Calculated properties

Sb2O3 (P21/m), at 2 GPa | rev-vdW-DF2 (remark: doubtful) | orientationally averaged effective hole mass (harmonic average): 1.195 m₀